DFT results

Calculations on anti-ReO3 Cu<sub>3</sub>N (+1.6% biaxial strain in the (110) plane) with HSE06 yield a lowest q = 0 optical phonon frequency ν<sub>opt</sub> (minus sign if imaginary) of 101.5 cm-1.
Calculations on CaZn2O3 (Immm) with MACE-MPA-0 (machine-learned potential) yield a lowest q = 0 optical phonon frequency ν<sub>opt</sub> (minus sign if imaginary) of -120.2 cm-1.